Computed values

* Li2CoI4 in I-42m: r2SCAN+U+rVV10 total magnetic moment per atom 0.0 Bohr magnetons per atom
* VMoF6 in Fm-3m: DFT (r2SCAN) total magnetic moment per atom 0.0 Bohr magnetons per atom